First-principles data

Boltzmann equation in r2SCAN predicts that Rb2SiS3 (C2/m) has a wave-like tunneling fraction of the lattice thermal conductivity at 300 K from the Boltzmann transport equation with r2SCAN of 22.69 %, a κL anisotropy (max/min) at 300 K from the r²SCAN phonon BTE of 1.40, a lowest principal lattice thermal conductivity at 300 K from the phonon Boltzmann equation with r2SCAN force constants of 0.53 W/(m·K), a mean relative phonon linewidth at 300 K (BTE, r2SCAN) of 6.25 % and a Tr(κL)/3 at 300 K from DFT (r2SCAN) and the Boltzmann transport equation of 0.63 W/(m·K).

linear response in r2SCAN predicts that ZrTi2Ni (Cmcm) (spin-orbit: if heavy) has an electron-phonon interaction constant λ of 0.808.